Computed values

## Sn on Zn's site with added H near the interface of amorphous Al2O3 on amorphous InGaZn4O7, 2.3 Å into the amorphous InGaZn4O7 from interface 1
r²SCAN results
remark: one site in one model; not checked against measurements
energy of reaction for passivation, atoms referenced to H₂ molecules, Fermi energy at midgap of a-InGaZn₄O₇ (negative = exothermic): -0.87 eV

## O vacancy with added H near the amorphous HfO₂/amorphous InGa₃Zn₂O₈ interface, d_int = 0.1 Å (in a-HfO₂, from interface #2)
HSE06 results
remark: one site in one model; the defect moves or rebonds away from this site; a lower structure may be missing; the passivant doesn't stay bonded at the defect; a nearby site is lower; a lower state of another sort isn't counted; not checked against measurements
energy of reaction for passivation, atoms referenced to H₂ molecules, Fermi energy at midgap of a-InGa₃Zn₂O₈ (negative = exothermic): -0.87 eV